Computed values

Compound, Symmetry, System, Theory, Remark, Result
Y2SeO6, I-42m, "biaxial ε∥ = -3%, (110) plane", PET-MAD-S 1.6 (machine-learned potential), -, E(ε) − E(0) 20.47 meV atom⁻¹; average in-plane stress (σxx + σyy)/2 (tensile > 0) -8.365 GPa
Sc2Ti2Ni7Pd5, I-42m, "+3% biaxial strain in the (001) plane, other dimensions held", MACE-MPA-0 (machine-learned potential), -, E(ε) − E(0) 25.64 meV atom⁻¹; average in-plane stress (σxx + σyy)/2 (tensile > 0) 9.280 GPa
Hf2ScN, P63/mmc, "+3% biaxial strain in the (10-10) plane, other dimensions held", PET-MAD-S 1.6 (machine-learned potential), -, E(ε) − E(0) 27.28 meV atom⁻¹; average in-plane stress (σxx + σyy)/2 (tensile > 0) 7.711 GPa
PtEuGe3, I4mm, strained +0.75% in shear between [100] and [001], MACE-MPA-0 (machine-learned potential), -, E(ε) − E(0) 0.141 meV atom⁻¹; shear stress τ 0.293 GPa
AlKSe2, I4/mcm, "biaxial ε∥ = +2.4%, (001) plane", PBEsol+D3(BJ), -, E(ε) − E(0) 4.856 meV atom⁻¹; average in-plane stress (σxx + σyy)/2 (tensile > 0) 1.496 GPa
Ga5InP6, Pmm2, strained +0.75% in shear between [100] and [010], PET-OMat-S (machine-learned potential), -, E(ε) − E(0) 0.134 meV atom⁻¹; shear stress τ 0.245 GPa
xenon (Xe), Im-3m, strained +1.2% in shear between [001] and [110], CHGNet 0.3.0+D3(BJ) (machine-learned potential), -, E(ε) − E(0) 0.015 meV atom⁻¹; shear stress τ 0.023 GPa
Pb4SbAsBr2, I-4m2, "biaxial ε∥ = +1.5%, (001) plane", PET-OMAD-S (machine-learned potential), -, E(ε) − E(0) 3.994 meV atom⁻¹; average in-plane stress (σxx + σyy)/2 (tensile > 0) 1.329 GPa
Al4In2P3Sb3, P3m1, "biaxial ε∥ = -1%, (0001) plane", SG4, -, E(ε) − E(0) 1.911 meV atom⁻¹; average in-plane stress (σxx + σyy)/2 (tensile > 0) -1.165 GPa
Ni2NpSi2, I4/mmm, "biaxial ε∥ = +2.25%, (110) plane", r2SCAN, doubtful, E(ε) − E(0) -11.04 meV atom⁻¹; average in-plane stress (σxx + σyy)/2 (tensile > 0) 3.403 GPa
CuSc3SiS7, P6_3, strained +2.25% in shear between [1-100] and [11-20], PBEsol, -, E(ε) − E(0) 1.210 meV atom⁻¹; shear stress τ 0.975 GPa
Ti5Al, Cmmm, +1.6% biaxial strain in the (001) plane, EAM (force field), -, E(ε) − E(0) 3.447 meV atom⁻¹; average in-plane stress (σxx + σyy)/2 (tensile > 0) 1.910 GPa